Simulation summary

aluminum (Al) in Fm-3m, no. 225, Br hopping between interstitial positions | r2SCAN+rVV10 + harmonic transition-state theory on rescaled r2SCAN geometries and vibrations (remark: not checked against measurements; the small cell strains the interstitial, raising its energy; the small cell strains the saddle, raising its energy; the barrier differs much at the rougher settings that chose the path; most of the impurity would be trapped at vacancies, so a measured diffusivity would be lower) | log10 of the diffusivity in m²/s (100 °C): -11.2 | log10 of the diffusivity in m²/s (400 °C): -9.0 | log10 of the diffusivity in m²/s (800 °C): -8.0 | activation energy of diffusion (Arrhenius slope at 400 °C): 0.37 eV | log10 of the diffusion prefactor D0 in m²/s (400 °C): -6.2
In-Ga-Zn oxide (amorphous, 1:1:2 metal atomic ratio), O atom (bonded to 4 Zn; 3.70 Å from the defect) at interstitial H (charge +1; as a hydroxyl; nearest metals Zn at 2.4 Å, Zn at 2.6 Å, Ga at 2.6 Å, In at 2.8 Å and Ga at 2.8 Å) | HSE06 on r2SCAN geometries (remark: such values missed their lab check; a learned potential made the glass) | quadrupole coupling C_Q of ¹⁷O: 1.95 MHz
vapor-phase conversion of Ta(CH$_{3}$)$_{3}$Cl$_{2}$ and Zn(C$_{2}$H$_{5}$)$_{2}$ into Ta(C$_{2}$H$_{5}$)(CH$_{3}$)$_{2}$Cl$_{2}$ and Zn(C$_{2}$H$_{5}$)(CH$_{3}$) by exchange of ligands | r2SCAN-D4//ωB97X-D3(BJ) (remark: not checked against measurements) | reaction enthalpy at 298 K: -12.7 kJ/mol
Nb$_{2}$O$_{5}$ glass, reaction Nb-O + HCl → Nb-Cl + H-O of one molecule with one Nb-O bond, lowest among the bonds of this kind examined | r2SCAN on r2SCAN+rVV10 geometries (remark: the same calculation in r2SCAN+rVV10 missed its lab check on reaction energies; a learned potential made the glass; the search is unsure in glasses with a metal; the attacked bond doesn't fully break) | reaction energy (from the free gas and the empty glass, negative if favourable): -0.85 eV
loss of CH$_{3}$ from adsorbed AlH(CH$_{3}$)$_{2}$, giving AlH(CH$_{3}$)* and CH$_{3}$*, on Al-terminated RuAl(100) already carrying 6.5 CH$_{3}$ per nm², surface cell area 1.07 nm² | optB88-vdW//rev-vdW-DF2 (remark: this method puts whole depositions too far uphill; the layer rearranges into a higher form than its reference, and a lower one may exist) | reaction energy (each species adsorbed separately): 0.49 eV
amorphous Ga-Zn-O with Ga:Zn = 2:1, O atom (bonded to 3 Ga; 2.87 Å from the defect) at an O vacancy (charge 0; the missing O was bonded to 2 Ga and 1 Zn; nearest metals Ga at 1.2 Å, Ga at 1.5 Å, Zn at 2.7 Å, Ga at 3.5 Å and Zn at 3.6 Å) | LAK on r2SCAN geometries (remark: such values missed their lab check; a learned potential made the glass; includes a lasting rearrangement of the glass) | quadrupole coupling C_Q of ¹⁷O: 5.53 MHz
transition state of the gas-phase protolysis TaH3Cp2 + CH3C(O)OH → TaH2(CH3C(O)O)Cp2 + H2, singlet-state reaction | ωB97X-D3(BJ) | Ta-H distance (breaking bond): 1.86 Å | Ta-H Mayer bond order (breaking bond): 0.58 | H-O distance (breaking bond): 1.17 Å | H-O Mayer bond order (breaking bond): 0.51 | Ta-O distance (forming bond): 2.18 Å | Ta-O Mayer bond order (forming bond): 0.52
NbCl$_{5}$* → NbCl$_{4}$* + Cl* on Nb-precovered, Si-terminated NbSi$_{2}$(10-12) (16.9 Nb/nm²), surface cell area 1.53 nm² | harmonic transition-state theory on optB88-vdW//rev-vdW-DF2 (remark: the same calculation in rev-vdW-DF2 missed its lab check on clean surfaces' barriers; the surface itself rearranges; the layer rearranges into a lower form than its reference; an adsorbed state may be short-lived; it may split as it lands; counts from the reactant's rearranged layer; the top may be too high, as its layer is in a higher form than the reactant's; the layer is metastable; only an estimate, as no saddle converged; may be too fast, as any rise to the separated fragments isn't counted) | log10 of the forward rate constant in s⁻¹ (200 °C): 10.5 | log10 of the forward rate constant in s⁻¹ (300 °C): 10.8 | log10 of the forward rate constant in s⁻¹ (400 °C): 11.0
slab model of the orthorhombic Pca21 HfO$_{2}$ (001) surface (free-standing, 6 cation layers), 2 H$_{2}$O added per 26 Å² cell on each of the two surfaces, polar c axis, (+) and (−) faces those of the as-cut slab | r2SCAN+rVV10 (remark: not checked against measurements; the film left that phase as it relaxed, and what it became depends on the search) | change from the bulk in the spacing between cation layers 1 and 2 (counted from the polarization's positive face): 9.7 % | change from the bulk in the spacing between cation layers 2 and 3 (counted from the polarization's positive face): -7.7 % | change from the bulk in the spacing between cation layers 3 and 4 (counted from the polarization's positive face): 11.4 % | change from the bulk in the spacing between cation layers 4 and 5 (counted from the polarization's positive face): -7.9 % | change from the bulk in the spacing between cation layers 5 and 6 (counted from the polarization's positive face): 10.3 %
amorphous Ga-Zn-O with Ga:Zn = 1:5, O atom (bonded to 1 Ga and 3 Zn; 3.31 Å from the defect) at an O vacancy (charge +2; the missing O was bonded to 4 Zn; nearest metals Zn at 2.1 Å, Zn at 2.4 Å, Zn at 2.5 Å, Zn at 2.5 Å and Zn at 3.0 Å) | r²SCAN (remark: not checked against measurements; a learned potential made the glass; without the cell's charged background, about 0.2 eV higher per unit of positive charge; with the core hole its sign may differ) | initial-state O 1s binding-energy shift (relative to its element's mean in the defect-free film): 0.28 eV | initial-state O 1s binding-energy shift (relative to the same atom without the defect): 0.14 eV
reaction Rh(MeCp)(chd)* → Rh(cyclo[C(CH2)CHCHCHCH])(chd)* + H* on Rh(211) precovered with 7.9 NH per nm², 1.78 nm² cell, chd: 1,3-cyclohexadiene | optB88-vdW//rev-vdW-DF2 (remark: the same calculation in rev-vdW-DF2 missed its lab check on clean surfaces' barriers; it binds differently on the clean surface) | energy of the transition state less that on the clean surface, both relative to the gas: 2.91 eV
gallium(III) arsenide (GaAs) in F-43m, no. 216, Ge_As at the Ga core of the 30° Shockley partial dislocation, Burgers vector 1/6⟨112⟩, line along ⟨110⟩, glide plane (111), core structure: glide set, with its core atoms paired along the line, one defect per 16.0 Å of line | HSE06 on r2SCAN geometries (remark: the same calculation in r2SCAN missed its lab check in Si; includes the potential of a charged line, which depends on the cell) | binding energy to the dislocation (positive if they attract, Fermi level 0.42 eV above the valence band): 0.60 eV | binding energy to the dislocation (positive if they attract, Fermi level 1.27 eV above the valence band): 0.07 eV
aluminum nitride (AlN), vanadium-on-Al substitution, charge -1, spin 3/2, about C1 symmetry, nucleus: Al with 4 N at 1.85 to 1.91 Å, 3.03 Å from the atom with the most spin, mean of 2 alike | r2SCAN on HSE06 geometries (remark: the isotropic part lacks core polarization) | isotropic ²⁷Al hyperfine coupling a: 5.64 MHz | axial ²⁷Al hyperfine coupling b (A∥ = a + 2b): 0.61 MHz
the gas-phase ligand exchange WCl5 + Al(C2H5)3 → W(C2H5)Cl4 + Al(C2H5)2Cl | PW6B95-D3(BJ)//ωB97X-D3(BJ) (remark: not checked against measurements; strong spin-orbit coupling is left out) | reaction enthalpy at 298 K: -96.1 kJ/mol
bare TiN(100), ordered monolayer of the alcohol C18H38O (R-OH → RO* + ½ H2, R = octadecyl) | BEEF-vdW on rev-vdW-DF2 geometries (remark: this kind of calculation missed its lab check) | packing density with the lowest energy per molecule (out of 3.2, 3.74 and 4.48): 4.48 molecules/nm²
hafnon (hafnium orthosilicate), Cu$_\text{Hf}$, q = -3 | r²SCAN (remark: such values missed their lab check; the frozen core may make Si's shifts 10 to 20% too large) | initial-state Si 2p binding-energy shift from the perfect crystal (mean over 2 atoms 3.0 Å from the defect's centre): -1.33 eV | initial-state Si 2p binding-energy shift from the perfect crystal (one atom 3.6 Å from the defect's centre): -1.10 eV
reaction CH$_{3}$CH$_{2}$I* → CH$_{2}$CH$_{2}$I* + H* on Ru(0001) precovered with 1.3 hfac per nm², 1.59 nm² cell, hfac: hexafluoroacetylacetonate | harmonic transition-state theory on r2SCAN+rVV10//rev-vdW-DF2 (remark: the same calculation in rev-vdW-DF2 missed its lab check on clean surfaces' barriers; any barrier to entering the layer is left out; may be too fast, as any rise to the separated fragments isn't counted; a reactant or product has no intact minimum; further bonds break past the saddle) | log10 of the reaction probability per collision from the gas (300 °C, if the layer doesn't block it): 0.0
amorphous GeSe, reaction Ge-Se + CH3OH → Ge-OCH3 + H-Se of one molecule with one Ge-Se bond, mean over 3 typical bonds | r2SCAN on r2SCAN+rVV10 geometries (remark: the same calculation in r2SCAN+rVV10 missed its lab check on reaction energies; a learned potential made the glass; many such bonds gave no path; at some sites the search may have missed a lower form; at some sites it includes a lasting rearrangement of the glass) | reaction energy (from the free gas and the empty glass, negative if favourable): 2.00 eV
bixbyite indium(III) oxide, N$_\text{O}$–H$_\text{i}$, total magnetic moment 1 μB for q = +3 and 0 μB for q = +2, metastable configuration at q = +2 | DD-r2SCAN + one-dimensional multiphonon theory with HSE06 coupling (remark: it has rearranged away from the named sites; one charge is never the lowest (negative U); the pair isn't bound at some charges; from an extrapolated curve; other routes probably dominate; such values missed their lab check badly, and real capture can be far faster) | direct multiphonon capture cross-section at 300 K (electron capture at charge +3): 9e-15 cm²
SiO$_{2}$(101) (α-cristobalite, 4.9 single silanols/nm²), band of the Si-O stretch of OH bonded to Al and Si (one mode per cell) at the reacting site before the step Al-O-H* + HfCl4 → Al-O-HfCl3* + HCl (earlier: AlMe3 monomer binds at O-H and loses Me as CH4, then H2O replaces the grafted group's Me with OH, releasing CH4 (twice)), cell area 1.6 nm² | r2SCAN+rVV10 (remark: less sure, as it couples to atoms that were held) | share of the named motion in the band: 80 %
amorphous In-Zn-O with In:Zn = 2:1, In atom (bonded to 6 O; 3.53 Å from the defect) at an O vacancy holding one H (charge +1; as H on metal; the missing O was bonded to 3 In and 1 Zn; nearest metals Zn at 2.0 Å, In at 2.1 Å, In at 2.2 Å, In at 2.8 Å and In at 3.5 Å) | LAK on r2SCAN geometries (remark: such values missed their lab check, which had only other elements; a learned potential made the glass) | quadrupole coupling C_Q of ¹¹⁵In: -110 MHz
amorphous In-Ga oxide (In:Ga = 1:2), O atom (neighbours Ga at 1.81 Å (which has 4 O), Ga at 1.95 Å (5 O), In at 2.22 Å (6 O); 2.66 Å from the defect) at an O vacancy (charge 0; the missing O was bonded to 1 In and 3 Ga; nearest metals Ga at 1.6 Å, Ga at 1.7 Å, Ga at 2.3 Å, In at 2.7 Å and Ga at 3.2 Å), 1 eV broadening, energy scale calibrated to ZnO's measured peak | r2SCAN with half a core hole (remark: not checked against measurements; a learned potential made the glass) | peak cross-section of the O K-edge absorption (1st of 4 peaks): 0.88 Mb | peak cross-section of the O K-edge absorption (2nd of 4 peaks): 1.05 Mb | peak cross-section of the O K-edge absorption (3rd of 4 peaks): 0.89 Mb | peak cross-section of the O K-edge absorption (4th of 4 peaks): 0.48 Mb
SiH$_{2}$Cl$_{2}$ at the mono-H-terminated Ge(111) surface, one H per topmost Ge, molecular adsorption, coverage 0.80 nm⁻² | r2SCAN+rVV10 | net Bader charge on the adsorbate: -0.01 e | vacuum level shift on adsorption: -0.13 eV
solution-phase exchange [TaO(H$_{3}$SiO$_{4}$)(OH)$_{3}$(H$_{2}$O)]⁻ + H$_{4}$SiO$_{4}$ ⇄ [Ta(H$_{3}$SiO$_{4}$)$_{2}$(OH)$_{4}$]⁻ + H$_{2}$O (solvent: water), ligand, in any protonation state: silicate | PBE0-D3(BJ)/SMD//B3LYP-D4 with 12 explicit outer waters (remark: not checked against measurements, and ωB97M-V/SMD's mean absolute error on binding constants is 2.5 log units) | log10 of the equilibrium constant at 25 °C: 5.0
intermediate 2 for H$_{3}$PO$_{4}$/H$_{3}$O⁺ cleavage of the Si–N bond of Si(NHSiH$_{3}$)(NH$_{2}$)$_{2}$–NHSiH$_{3}$, a cluster model of silicon nitride, in water, 3 further explicit waters, etchant at 1 mol/L, its parts already together, associative path; at this point: adduct | B3LYP-D4/C-PCM | Si-N distance (bond to the leaving group): 1.842 Å | Si-O distance (new bond): 1.655 Å | angle between the new bond and the bond to the leaving group: 113 degrees
adsorbed Al(CH$_{3}$CH(CH$_{2}$)CH$_{3}$)F$_{2}$ on the Al-terminated (100) facet of NiAl | r2SCAN+rVV10//rev-vdW-DF2 (remark: the same calculation in rev-vdW-DF2 missed its lab check on binding energies) | harmonic free energy of adsorption at 10 Pa (200 °C): -1.60 eV | harmonic free energy of adsorption at 10 Pa (300 °C): -1.32 eV | harmonic free energy of adsorption at 10 Pa (400 °C): -1.04 eV
protonolysis of SiH$_{2}$(N(CH$_{3}$)$_{2}$)(OCH$_{3}$) by CH$_{3}$OH in the gas phase, yielding SiH(N(CH$_{3}$)$_{2}$)(OCH$_{3}$)$_{2}$ and H$_{2}$ | transition-state theory with Eckart tunneling on r2SCAN-D4//ωB97X-D3(BJ) (remark: the same calculation in ωB97M-V missed its lab check on rates) | log10 of the rate constant in cm³ molecule⁻¹ s⁻¹ (100 °C, high-pressure limit): -27.2 | log10 of the rate constant in cm³ molecule⁻¹ s⁻¹ (200 °C, high-pressure limit): -24.7 | log10 of the rate constant in cm³ molecule⁻¹ s⁻¹ (300 °C, high-pressure limit): -23.0 | log10 of the rate constant in cm³ molecule⁻¹ s⁻¹ (400 °C, high-pressure limit): -21.8
gallium(III) phosphide (GaP), Si$_\text{P}$, charge 0, spin 1/2, about Cs symmetry, nucleus: P with 4 Ga at 2.36 to 2.39 Å, 3.82 Å from the atom with the most spin, mean of 2 alike | DD-PBE0 on HSE06 geometries (remark: probably depends on the cell's size; sensitive to the k-mesh; the isotropic part lacks core polarization) | isotropic ³¹P hyperfine coupling a: 19.2 MHz | axial ³¹P hyperfine coupling b (A∥ = a + 2b): 19.5 MHz
unmodified copper (100), ordered monolayer of the thiol C6H5F9S (R-SH → RS* + ½ H2, R = 1H,1H,2H,2H-perfluorohexyl) | BEEF-vdW on rev-vdW-DF2 geometries (remark: not checked against measurements; without the metal adatoms that real thiolates bind; a small difference, which magnifies errors) | reaction energy per added molecule (on going from 2.25 to 2.63 per nm², negative if favourable): -1.6 eV | reaction energy per added molecule (on going from 2.63 to 3.16 per nm², negative if favourable): -1.4 eV
gaseous BMe2Et, name: ethyldimethylborane | G0W0@ωB97X-D3(BJ)//ωB97X-D3(BJ) | binding energy of occupied level 1 (counted from the highest, with levels of like energy grouped): 10.7 eV | binding energy of occupied level 2 (counted from the highest, with levels of like energy grouped): 11.1 eV | binding energy of occupied level 3 (counted from the highest, with levels of like energy grouped): 12.4 eV | binding energy of occupied level 4 (counted from the highest, with levels of like energy grouped): 12.9 eV | binding energy of occupied level 5 (counted from the highest, with levels of like energy grouped): 13.5 eV | binding energy of occupied level 6 (counted from the highest, with levels of like energy grouped): 14.1 eV
Bi 4-mer on Si(111) with a complete CH$_{3}$ termination of one CH$_{3}$ on every top Si atom, adsorption only, no surface reaction | GGA-PBEsol (remark: the same calculation in r2SCAN+rVV10 missed its lab check) | energy of the heaped or upright form less the flat-lying form: -1.87 eV
the aqueous reaction HF + Si(OH)3(SbH2) → SiF(OH)3 + SbH3, undissociated molecules at 1 mol/L in pure water, no explicit solvent | ωB97M-V/SMD//B3LYP-D4 (remark: checked against only a few measurements; the continuum hydrates HF too weakly) | Gibbs energy of reaction at 25 °C: -131.2 kJ/mol | electronic energy of reaction: -120.9 kJ/mol